* reaction Ir(acac)3* → Ir(acac)2* + acac* on Si-terminated IrSi(011) (axes b < a < c), acac: acetylacetonate: harmonic transition-state theory on rev-vdW-DF2 (remark: this method missed its lab check on barriers; DFT didn't follow the whole path) base-10 logarithm of the forward reaction rate constant in s⁻¹ at 200 °C 0.9, base-10 logarithm of the forward reaction rate constant in s⁻¹ at 300 °C 3.0, base-10 logarithm of the forward reaction rate constant in s⁻¹ at 400 °C 4.5, log10 of the reverse reaction rate per site in s⁻¹ at unit coverages and 300 °C -27.2, reactive sticking coefficient at 300 °C (log10) -1.3